Simulation summary

Compound & Symmetry & System & Functional & Remark & Result & observed \\
\hline
Mg4NiO5 & C2/m & - & r²SCAN+U & - & Mg rms displacement from equilibrium along a, ⟨u_a²⟩^(1/2), at 298 K 0.063 angstrom; rms vibrational amplitude of Mg in the b direction at 298 K 0.062 angstrom; rms vibrational amplitude of magnesium in the c direction at 298 K 0.063 angstrom; Ni rms displacement from equilibrium along a, ⟨u_a²⟩^(1/2), at 298 K 0.058 angstrom; rms vibrational amplitude of Ni in the b direction at 298 K 0.058 angstrom; rms vibrational amplitude of nickel in the c direction at 298 K 0.058 angstrom & - \\
Ag3CuIn4Te8 (silver copper indium telluride) & P-4, No. 81 & - & r²SCAN+rVV10 and r²SCAN & - & highest thickness-shear piezoelectric coupling K² 0.3 %; largest effective e_31 of a substrate-clamped film 0.09 C m⁻²; highest figure of merit for piezoelectric energy harvesting 0.07 GPa & - \\
Tb2MgGe2 (terbium magnesium germanide) & P4/mbm, No. 127 & holes & HSE06 & - & Seebeck coefficient (1e+18 cm⁻³ doping, 900 K) 5 μV K⁻¹; Seebeck coefficient (1e+19 cm⁻³ doping, 900 K) 5 μV K⁻¹; Seebeck coefficient (1e+20 cm⁻³ doping, 900 K) 5 μV K⁻¹; Seebeck coefficient (1e+21 cm⁻³ doping, 900 K) 5 μV K⁻¹ & - \\
rhombohedral USrO4 & - & - & r2SCAN & - & frequency of the highest polar LO mode 751 cm-1 & - \\
MgScRhO4 (magnesium scandium rhodium oxide) & Imma, No. 74 & electrons & r²SCAN+SOC & - & peak thermoelectric power factor per relaxation time at room temperature 14 ×10¹⁰ W/(m K² s); peak thermoelectric power factor per relaxation time at 600 K 38 ×10¹⁰ W/(m K² s); peak thermoelectric power factor per relaxation time at 900 K 59 ×10¹⁰ W/(m K² s) & - \\
GaAlSb2 (gallium aluminum antimonide) & R3m, No. 160 & - & r²SCAN+SOC & The undoped crystal's own electrons and holes change the coefficient by 10 μV/K or more up to 10¹⁸ per cm³ at 600 K and up to 10¹⁹ at 900 K, and the second set's often at heavier doping and lower temperature too. Those values hang on the gap, and on giving electrons and holes the same relaxation time. r2SCAN usually makes a gap too narrow. HSE06 gives these bands a gap of 0.81 eV & intrinsic electron or hole concentration at room temperature 1.1e+14 cm⁻³; intrinsic electron or hole concentration at 600 K 5.4e+16 cm⁻³; intrinsic electron or hole concentration at 900 K 7.3e+17 cm⁻³ & - \\
C2H5LiS & P21/c & electrons & r²SCAN+SOC & - & Seebeck coefficient (1e+18 cm⁻³ doping, 300 K) -488 μV K⁻¹; Seebeck coefficient (1e+19 cm⁻³ doping, 300 K) -292 μV K⁻¹; Seebeck coefficient (1e+20 cm⁻³ doping, 300 K) -120 μV K⁻¹; Seebeck coefficient (1e+21 cm⁻³ doping, 300 K) -27 μV K⁻¹ & - \\
MnCrVS4 (manganese chromium vanadium sulfide) & Cm, No. 8 & temperature: 600 K & r2SCAN & - & κ_L ∥ a (within one 100 nm grain) 1.4 W m⁻¹ K⁻¹; b-axis lattice thermal conductivity of a single 100 nm grain 1.8 W m⁻¹ K⁻¹; phonon thermal conductivity in the c direction inside one 100 nm grain 1.4 W m⁻¹ K⁻¹ & - \\
AlLi3GeO5 & Pna21, No. 33 & - & r2SCAN & signs depend on the cell's orientation & electrooptic constant r33 1.85 pm/V; electrooptic constant r42 -0.65 pm/V; electrooptic constant r23 -0.45 pm/V; electrooptic constant r51 -0.44 pm/V; electrooptic constant r13 -0.33 pm/V & - \\
4H-Cu & P63/mmc & - & r2SCAN & - & plasma frequency along the a axis 8.9 eV; Drude plasma energy ħω_p in the c direction 8.9 eV & Cu (Fm-3m): plasma energy = 8.88 eV (Drude fit to measured dielectric function), plasma energy = 9.3 eV (optical constants) \\
EuS2C2N2 & C2/c, No. 15 & - & r2SCAN & - & N rms displacement from equilibrium along a, ⟨u_a²⟩^(1/2), at 298 K 0.152 angstrom; rms vibrational amplitude of N in the b direction at 298 K 0.124 angstrom; rms vibrational amplitude of nitrogen in the c direction at 298 K 0.132 angstrom; S rms displacement from equilibrium along a, ⟨u_a²⟩^(1/2), at 298 K 0.128 angstrom; rms vibrational amplitude of S in the b direction at 298 K 0.132 angstrom; rms vibrational amplitude of sulfur in the c direction at 298 K 0.196 angstrom & - \\
SrB2F8 & P-3m1, No. 164 & - & r²SCAN+rVV10 & has imaginary modes & wavenumber of the most imaginary phonon mode -46 cm-1; ω_max 1251 cm-1; highest zone-center longitudinal optical phonon frequency 1248 cm-1 & - \\
pyrochlore Ti2Dy2O7 & - & - & r2SCAN & - & ω_max 814 cm-1; average phonon wavenumber 340 cm-1; Debye temp. (from avg. phonon frequency) 652 K; largest phonon band gap 90 cm-1; vibrational energy at 0 K 63.2 meV per atom; constant-volume specific heat (Cv, 298 K) 0.401 kJ/(kg K) & - \\
tetragonal ZnP2 & - & temperature: 600 K & r2SCAN & - & median mean free path Λ of thermal energy carriers 170 nm; median speed of heat-carrying phonons 3.2 km/s; median lifetime of heat-carrying phonons 52 ps & - \\
In2O3 & Pbcn & holes & HSE06+SOC & - & peak thermoelectric power factor per relaxation time at room temperature 28 ×10¹⁰ W/(m K² s); peak thermoelectric power factor per relaxation time at 600 K 31 ×10¹⁰ W/(m K² s); peak thermoelectric power factor per relaxation time at 900 K 32 ×10¹⁰ W/(m K² s) & - \\
Ca2MgRuO6 (calcium magnesium ruthenium oxide) & P21/c, No. 14 & temperature: 300 K & r2SCAN & - & median mean free path Λ of thermal energy carriers 29 nm; median speed of heat-carrying phonons 3.7 km/s; median lifetime of heat-carrying phonons 7.9 ps & - \\
CuFeV4O12 & C2 & - & r²SCAN+U and HSE06 & - & single-crystal elastic constant C46 -1.2 GPa & - \\
Ba3Hf2Se7 & I4/mmm & - & r²SCAN+rVV10 & - & nearest-neighbour Hf–Se distance 2.59 angstrom; nearest-neighbour Ba–Se distance 3.20 angstrom & - \\
MoSb2O6 & P-1, No. 2 & holes & r²SCAN+SOC & - & peak thermoelectric power factor per relaxation time at room temperature 11 ×10¹⁰ W/(m K² s); peak thermoelectric power factor per relaxation time at 600 K 16 ×10¹⁰ W/(m K² s); peak thermoelectric power factor per relaxation time at 900 K 17 ×10¹⁰ W/(m K² s) & - \\
Rh3Te4 (rhodium telluride) & C2/m, No. 12 & - & r2SCAN & - & one-dimensional rms displacement of Rh atoms at 0 K 0.039 angstrom; one-dimensional rms displacement of Te atoms at 0 K 0.036 angstrom & - \\
BaPtV2O8 (barium platinum vanadium oxide) & P-3, No. 147 & temperature: 600 K & r2SCAN & - & frequency ω at which the normalized cumulative κ_L of 100 nm grains reaches 50% 61 cm-1; frequency ω at which the normalized cumulative κ_L of 100 nm grains reaches 90% 516 cm-1 & - \\
MgCoCr4O8 (magnesium cobalt chromium oxide) & I-4m2, No. 119 & - & r²SCAN+U & without LO-TO splitting & maximum zone-center phonon frequency (no LO-TO splitting) 685 cm-1 & - \\
1T-PtTe2 & - & - & PBEsol+SOC & - & SC transition temperature (mu star = 0.10) 0.22 K; SC transition temperature (mu star = 0.16) 0.00 K & - \\
Al2CuSi2O7F2 & Pnma, No. 62 & - & r2SCAN & - & nearest-neighbour Si–O distance 1.63 angstrom; nearest-neighbour Al–F distance 1.81 angstrom; nearest-neighbour Cu–O distance 1.94 angstrom & - \\